Ti2SnO6 [#162] | r2SCAN with HSE06 band edges (remark: only lower bounds) | p type limit above valence band 1.71 eV | n type limit below conduction band -0.24 eV
ZnPdF6 [#148] | r2SCAN with HSE06 band edges (remark: only lower bounds) | p type limit above valence band -0.11 eV | n type limit below conduction band -0.20 eV
Sc2O2S [#194] | r2SCAN with HSE06 band edges | p type limit above valence band -0.02 eV | n type limit below conduction band -0.51 eV
Ag2Ga2Te3Se [C2] | r2SCAN+rVV10 with HSE06 band edges | p type limit above valence band -0.21 eV | n type limit below conduction band 0.49 eV
CdGeP2 chalcopyrite | r2SCAN with HSE06 band edges | p type limit above valence band -0.08 eV | n type limit below conduction band 0.01 eV
SrCuSb [P63/mmc] | r2SCAN+rVV10 with HSE06 band edges | p type limit above valence band -2.18 eV | n type limit below conduction band 0.33 eV
AgSO3F [#4] | r2SCAN with HSE06 band edges (remark: only lower bounds) | p type limit above valence band -0.08 eV | n type limit below conduction band 2.31 eV
ZnSiAsP [#9] | r2SCAN with HSE06 band edges | p type limit above valence band -0.19 eV | n type limit below conduction band 0.23 eV
Ba2CaWO6 [#87] | r2SCAN with HSE06 band edges (remark: only lower bounds) | p type limit above valence band 1.66 eV | n type limit below conduction band -0.38 eV
AgBO2 [#9] | r2SCAN with HSE06 band edges | p type limit above valence band -0.33 eV | n type limit below conduction band 1.34 eV
InSb2S4Cl [#12] | r2SCAN+rVV10 with HSE06 band edges | p type limit above valence band 0.79 eV | n type limit below conduction band 0.59 eV
Ca2ZnN2 [#139] | r2SCAN with HSE06 band edges | p type limit above valence band 0.42 eV | n type limit below conduction band -0.99 eV
Cd2TeSe [#115] | r2SCAN+rVV10 with HSE06 band edges | p type limit above valence band -0.19 eV | n type limit below conduction band -0.69 eV
BaV8O21 [#2] | r2SCAN with HSE06 band edges | p type limit above valence band 2.16 eV
Al5C3N [#194] | r2SCAN with HSE06 band edges | p type limit above valence band 1.60 eV | n type limit below conduction band 0.14 eV
chalcopyrite GaAlP2 | r2SCAN with HSE06 band edges | p type limit above valence band -0.29 eV | n type limit below conduction band -0.54 eV